Calculated properties

- platinum monoboride [#164]: GGA-PBEsol elastic constant C$_{33}$ 459.9 GPa, elastic constant C$_{44}$ 84.96 GPa, isotropic Poisson ratio (VRH) 0.349, longitudinal sound velocity v$_{l}$ (polycrystalline) 4.691 km/s, polycrystalline transverse sound velocity 2.259 km/s, θ$_{D}$^el 335.8 K
- Rh$_{3}$Ir$_{5}$ [#123]: GGA-PBEsol elastic constant C$_{33}$ 572.2 GPa, elastic constant C$_{44}$ 254.1 GPa, isotropic Poisson ratio (VRH) 0.244, longitudinal sound velocity v$_{l}$ (polycrystalline) 5.806 km/s, polycrystalline transverse sound velocity 3.379 km/s, θ$_{D}$^el 464.8 K
- K2Na2SeTe [P4mm]: GGA-PBEsol elastic constant C$_{33}$ 33.69 GPa, elastic constant C$_{44}$ 10.29 GPa, isotropic Poisson ratio (VRH) 0.266, longitudinal sound velocity v$_{l}$ (polycrystalline) 3.425 km/s, polycrystalline transverse sound velocity 1.933 km/s, θ$_{D}$^el 203.3 K
- FeInCaF$_{6}$ [#149]: GGA-PBEsol elastic constant C$_{33}$ 23.00 GPa, elastic constant C$_{44}$ 9.96 GPa, maximum atom-resolved spin moment 4.011 μ_B, isotropic Poisson ratio (VRH) 0.341, longitudinal sound velocity v$_{l}$ (polycrystalline) 3.469 km/s, polycrystalline transverse sound velocity 1.702 km/s
- NiFe$_{7}$N$_{2}$ [#139]: GGA-PBEsol elastic constant C$_{33}$ 344.5 GPa, elastic constant C$_{44}$ 57.62 GPa, maximum atom-resolved spin moment 3.003 μ_B, isotropic Poisson ratio (VRH) 0.311, longitudinal sound velocity v$_{l}$ (polycrystalline) 6.007 km/s, polycrystalline transverse sound velocity 3.144 km/s
- V2NbMoC3 [R3m]: GGA-PBEsol elastic constant C$_{33}$ 496.1 GPa, elastic constant C$_{44}$ 84.65 GPa, isotropic Poisson ratio (VRH) 0.305, longitudinal sound velocity v$_{l}$ (polycrystalline) 7.792 km/s, polycrystalline transverse sound velocity 4.131 km/s, θ$_{D}$^el 625.5 K
- LiNaK$_{2}$Te$_{2}$ [#115]: GGA-PBEsol elastic constant C$_{33}$ 29.96 GPa, elastic constant C$_{44}$ 9.46 GPa, isotropic Poisson ratio (VRH) 0.275, longitudinal sound velocity v$_{l}$ (polycrystalline) 3.260 km/s, polycrystalline transverse sound velocity 1.815 km/s, θ$_{D}$^el 190.3 K
- Al$_{2}$Hf$_{3}$ZrC$_{2}$ [#156]: GGA-PBEsol elastic constant C$_{33}$ 259.4 GPa, elastic constant C$_{44}$ 105.2 GPa, isotropic Poisson ratio (VRH) 0.195, longitudinal sound velocity v$_{l}$ (polycrystalline) 5.653 km/s, polycrystalline transverse sound velocity 3.481 km/s, θ$_{D}$^el 449.5 K